We ran r2SCAN+U on VMnMg2O6 [P1] and found that its calculated volume deformation potential of the minimum direct band gap is 5.65 eV, its normalized volume derivative of the magnetic moment, (V/M)(dM/dV) is 0.00 and its bulk modulus is 149 GPa.

We ran r2SCAN on Au3Ag4Mg2 [C2/m] and found that its second-order elastic constant C44 is 56.4 GPa, its second-order elastic constant C55 is 31.0 GPa, its second-order elastic constant C66 is 46.5 GPa, its second-order elastic constant C15 is 10.3 GPa, its second-order elastic constant C25 is 3.0 GPa and its second-order elastic constant C35 is -11.3 GPa.

When ZnPd3Ba2Sb4 [P-4m2] is calculated with r2SCAN+rVV10, the DOS at the Fermi level is 0.35 per eV per atom.

When UCaNaCl6 [P-31c] is calculated with r2SCAN+U, the average net Bader charge per Na atom is 0.90 e, the average net Bader charge per Ca atom is 1.60 e, the average net Bader charge per U atom is 2.14 e and the average net Bader charge per Cl atom is -0.77 e.